First-principles data

Compound & Symmetry & System & Theory & Result \\
\hline
Ni29Ir2O32 & C2/m & - & r2SCAN+U & largest atomic moment 1.67 μB; magnetisation 0.12 T; lead of parallel spins over the best other order -96 meV per magnetic atom \\
tetragonal As$_2$BeSi & P$\bar{4}$m2 & interstitial hydrogen atom & the study of a defect (r2SCAN+rVV10, against HSE06's band edges) & defect's formation energy in mid-gap, under the growth that favours it 2.00 eV \\